Computed values

transition-state theory on rev-vdW-DF2//r²SCAN+rVV10 gives the reaction O-H* + MoCp2H2 → O-MoH2(C5H5)* + CpH (MoCp2H2 = bis(cyclopentadienyl)dihydridomolybdenum) on amorphous HfO2 with 6.7 OH per nm² (1.19 nm² cell, gas at 10 Pa) (remark: this method missed its lab check on sticking probabilities; one patch of a glass that a learned potential made) a log10 of the first-order rate constant for reaction of the adsorbed species, in s⁻¹, at 250 °C of -6.0.

transition-state theory on optB88-vdW//r²SCAN+rVV10 predicts that the reaction Cu(dmap)2 → C10H23CuN2O2* + H* (by C-H scission, with the H going to the surface's N; Cu(dmap)2 = bis(1-dimethylamino-2-propoxo)copper) on bare TiN(100) (1.78 nm² cell, gas at 10 Pa) (remark: r2SCAN+rVV10 missed its lab check on sticking probabilities; the adsorbed molecule has a nearly broken bond; with estimated vibrations) has a log10 of the first-order rate constant for reaction of the adsorbed species, in s⁻¹, at 250 °C of -0.6.